DFT results

CsLiTeCl6 [P312, No. 149] was studied in r²SCAN, where its lattice parameter along the a axis equals 6.655 Å and its unit-cell parameter c equals 7.885 Å. In experiments on LiInSe2 (Pna21), the band gap is 2.85 eV. LiInSe2 (lithium indium selenide) [I41/amd, No. 141] was studied in HSE06, where its theoretical energy gap equals 1.09 eV.